DFT results

crystal, symmetry, system, method, remark, result
LiFe(O2)2, P42/n, -, HSE06, -, volume 13.6 Å³ per atom
Y7Zn2H10, I4/mmm, -, r2SCAN, -, formation energy -0.71 eV per atom
V2MoIn, Fm-3m, (331) surface plane, r2SCAN, -, surface energy 2.12 J/m²
Cs6CdBr6Cl2, Fm-3m, (110) surface plane, r²SCAN+rVV10, perhaps lowered by a distortion, surface energy 0.24 J/m²
NaC2O2, P21/c, -, r2SCAN, -, density 2.17 g/cm³; energy above competing phases 265 meV/atom; cohesive energy 5.47 eV/atom
FeIr3, Pm-3m, (111) surface, r2SCAN, -, surface energy 2.30 J/m²
C24H20O2N8S16, P-1, -, HSE06+D3, -, formation energy 0.08 eV per atom
Fe2Ni3Zn, Cmmm, -, r2SCAN, -, bulk modulus 176 GPa
CaCoCrVSe6, Cm, -, r2SCAN, the magnetic order is undecided, largest atomic moment 2.85 μB; magnetisation 0.22 T; size of the spin polarisation at Fermi level 46 %; lead of parallel spins over the best other order 1 meV per magnetic atom
In3As4F9, R-3m, -, r²SCAN+rVV10, -, volume 21.6 Å³ per atom
NiAuTe, C2/m, -, r2SCAN, -, volume 18.5 Å³ per atom
ThFe2GeC, P63/mmc, -, r2SCAN, -, largest atomic moment 2.33 μB; magnetisation 0.00 T; size of the spin polarisation at Fermi level 0.00 %; lead of parallel spins over the best other order -142 meV per magnetic atom
CuCoAuSe3, P4/nmm, -, r²SCAN+rVV10, -, formation energy -0.01 eV per atom
FeNi2Au, P4/nmm, -, r2SCAN, -, density 12.15 g/cm³; energy above competing phases 127 meV/atom; cohesive energy 4.31 eV/atom; states at Fermi level 0.65 per eV per atom
Ba8V7O22, C2/m, -, a test of r²SCAN+U's magnetic order (no splitting calculated), not an altermagnet, mean altermagnetic splitting in HSE06 0.000 eV
MnPdGe2, P-3m1, -, r2SCAN, -, formation energy -0.21 eV per atom